crystal	case	functional	remark	result
Ce-doped MgZnO2 (Pmc2₁) with 3.12% of the Zn sites replaced by Ce (6.6×10²⁰ cm⁻³)	ordered alloy phase, periodic dopants in the neutral charge state, undoped r2SCAN lattice vectors, spin-orbit effects omitted	r²SCAN	not checked against measurements	theoretical band gap of the undoped host 2.659 eV
gallium(III) arsenide	point defect W_i, spin magnetic moments of 3 and 2 μB in charge states +3 and +2, respectively	HISS	such values missed their lab check	relaxation energy (charge +3, from the geometry of charge +2) 0.18 eV; Huang Rhys factor (charge +3, from the geometry of charge +2) 11; effective phonon energy (charge +3, along the +3/+2 configuration coordinate) 15 meV; relaxation energy (charge +2, from the geometry of charge +3) 0.18 eV; Huang Rhys factor (charge +2, from the geometry of charge +3) 9.8; effective phonon energy (charge +2, along the +3/+2 configuration coordinate) 17 meV